Calculated properties

formula & space group & case & method & remark & result \\
\hline
LiO & C2/m & - & HSE06+BSE & - & binding energy of the lowest Q = 0 exciton 2.813 eV; E$_{opt}$ (first bright exciton) 4.304 eV \\
trigonal LaYO$_{3}$ & P3m1 & (0001) biaxial strain, ε = -2.25% & HSE06+BSE & doubtful & binding energy of the lowest Q = 0 exciton 0.682 eV; E$_{opt}$ (first bright exciton) 5.336 eV; index of refraction n at a wavelength of 589 nm accounting for electron-hole attraction 2.192 \\